Simulation summary

zinc-blende SiGe (F-43m), sulfur dopant on a silicon site (S_Si), an ordered alloy, in its lowest form at each charge by DFT (r2SCAN) (remark: not checked against measurements) → relaxation volume in charge state +2 with the Fermi level at the valence band maximum 4.9 Å³, trace of the relaxation volume tensor for q = +2, EF at the CBM -0.7 Å³, formation energy shift per percent of tensile biaxial (001) strain, q = +2, at EF = EV -34 meV/%, strain derivative of the defect formation energy under uniaxial tension along [110], charge state +2, Fermi level at the VBM -16 meV/%
gadolinium-doped Hf0.5Zr0.5O2, antipolar orthorhombic phase (Pbca), 6.25% of cation sites doped, 1.56% of oxygen sites vacant as compensation, stress-free, one quasi-random Hf15Zr15Gd2O63 cell by r2SCAN+rVV10 (remark: not checked against measurements) → ΔE vs. Pca2_1 -12.3 meV per formula unit